Simulation summary

Q: What does PBEsol give for Ag$_2$O$_2$Pd (#71) (+2% isotropic strain within the (010) plane) (remark: without LO-TO splitting)?
A: The maximum zone-center phonon frequency (no LO-TO splitting) is 467 1/cm.